Computed values

Calculations on a Zn atom (bonded to 4 O; 3.74 Å from the defect) at an O vacancy holding two H (charge +2; as one H on metal and a hydroxyl; the missing O was bonded to 2 In and 1 Zn; nearest metals In at 2.1 Å, In at 2.1 Å, Zn at 2.6 Å, Zn at 3.6 Å and Zn at 3.6 Å) in a-InGaZnO4 (low density, 5.53 g/cc) with DFT-r2SCAN (remark: such values missed their lab check; a learned potential made the glass) yield a ⁶⁷Zn quadrupolar coupling constant C_Q of 26.7 MHz and an EFG asymmetry parameter η of 0.32.